Computed values

Ge₄SPoTe₂ in Fmm2 by r²SCAN -> energy of formation -0.01 eV per atom
Sr₂AgHgBi₂ in P3m1, 2 + 2 superlattice by HSE06 -> density of states within about 0.4 eV of the Fermi level 0.165 states/eV per atom
zircon-type LuCrO₄ by PBEsol -> energy of formation -2.65 eV per atom
FePdNi₄ in P3̄m1, 2 + 2 superlattice by PBEsol+SOC -> net moment 0.90 μB per atom